SiGe in P3m1, trigonal, (11-20) slab, hydrogen-terminated film, 5.9 Å thick; DFT (PBEsol); electron affinity 3.3 eV
Ge2SSe in Pmc21, orthorhombic, two-dimensional structure, layer count 3; rev-vdW-DF2 (remark: doubtful); electron affinity 3.7 eV
gamma-GaSe, two-dimensional structure, layer count 2; HSE06@PBE; electron affinity 3.6 eV [measured: GaSe (phase not stated): electron affinity 3.35 eV]
ScN, (001) slab, t ≈ 9 Å, outermost Sc atoms replaced with Al; TPSS; electron affinity 4.8 eV
Pb3C2Ge in P3m1, trigonal, (11-20) slab, 6.0 Å thin film; PBE+D3; electron affinity 3.4 eV
InTe in I4/mcm, tetragonal, (101) slab, 5.4 Å thin film; DFT (PBEsol); electron affinity 4.1 eV
PbSnO3 in Cmcm, orthorhombic, (110) slab, 12.4 Å thin film; DFT (PBE); electron affinity 3.6 eV
PbSe in Cmcm, orthorhombic, two-dimensional structure, layer count 1; PBE0@PBE; electron affinity 2.6 eV [measured: PbSe (Fm-3m): electron affinity 4.2 eV]
PNbS4 in I-4, tetragonal, (100) slab, 5.6 Å thin film; revPBE (remark: doubtful: the cells may differ in a second way, such as a distortion that only some of them made, so their differences needn't come from the stated change); electron affinity 4.7 eV
InP, (110) slab, t ≈ 12 Å, outermost P atoms replaced with As; BLYP+D3(BJ); electron affinity 3.4 eV
SrCd2Sb2 in P-3m1, (11-20) surface, 4.7 Å film; DFT (PBEsol); electron affinity 3.2 eV
SiO2 in P21, (100) surface, 4.4 Å film; HSE06@PBE; electron affinity 2.4 eV [measured: SiO2 (phase not stated): electron affinity 0.9 eV]